Calculated properties

formula; symmetry; functional; plasmonic quality −ε1/ε2 at 633 nm; reflectance at 633 nm [%]; redness a* less yellowness b*
cubic Li16Cu5Al11; I-43m; r2SCAN; 2.80; 79; 63